DFT results

At the PET-OMAD-S (machine-learned potential) level, Mg2InBi in Pmmn shows a frequency of the lowest Γ-point optical mode (negative values denote imaginary frequencies) of 28.93 cm^-1.
At the PET-OMat-S (machine-learned potential) level, LaYCu2Si2 in P-3m1 shows a frequency of the lowest Γ-point optical mode (negative values denote imaginary frequencies) of 71.01 cm^-1.